DFT results

## TlPbI3 (space group #221)
MS2 results
hole mass (harmonic mean over directions): 0.108 m_e
shear modulus (Hill average): 6.35 GPa
Young's modulus (Hill average): 17.01 GPa
elastic constant C11: 44.65 GPa
elastic constant C12: 4.00 GPa

## CoNiSi4 (space group P4/mmm), +2% uniaxial strain along [001]
PET-OMat-S (machine-learned potential) results
volume: 13.0 Å³ per atom

## CuZn5O6 (space group #8)
LDA results
calculated band gap: 0.00 eV

## Ni5Se8 (space group #12)
PET-OMat-S (machine-learned potential) results
lowest optical phonon at the zone centre (negative if imaginary): 84.90 cm⁻¹

## PbNi2O3 (space group #65)
PET-OMat-S (machine-learned potential) results
remark: doubtful: it relaxed to a cell whose proportions differ from the given one's by over 8%
volume: 13.8 Å³ per atom

## Na2TaNbO6 (space group P4/mmm), -1.5% uniaxial strain along [100]
PBEsol results
remark: doubtful
hole mass (harmonic mean over directions): 1.635 m_e

## In3GaTe2Se2 (space group #5), ε = -2.4% along [001], all other strain components zero
r2SCAN results
mean distance to the nearest neighbour: 2.703 Å
shortest distance from In to its first shell of neighbours: 2.604 Å
longest distance from In to its first shell of neighbours: 4.560 Å

## SnGe2C3 (space group Cc), P1 order
revPBE results
hole mass (harmonic mean over directions): 0.313 m_e

## AgAsCl4 (space group #2)
vdW-DF-C09 results
density of states within about 0.2 eV of the Fermi level: 0.743 states/eV per atom

## LiGaC (space group #216)
BLYP results
calculated band gap: 1.28 eV

## Al4TeSe2S, freestanding sheet, under an in-plane biaxial strain of +6%
LDA results
remark: without LO-TO splitting
highest zone-center phonon frequency: 436 cm⁻¹

## cristobalite-type BPO4 (space group #82)
PBEsol results
calculated band gap: 7.31 eV

## Pb2ZrHfO6 (space group #225)
r2SCAN results
density: 9.090 g/cm³
mean distance to the nearest neighbour: 2.240 Å
lattice constant a: 8.291 Å
mean distance from the Hf site to its 6 nearest neighbours: 2.066 Å

## AlB3N4 (space group Amm2)
rVV10 results
volume: 10.3 Å³ per atom

## 10H-ZnS, uniaxially strained by -1.5% along [11-20]
PBEsol results
mean transverse strain: 0.456 %

## LiMg14Hf (space group #38)
LAK results
density of states within about 0.4 eV of the Fermi level: 0.427 states/eV per atom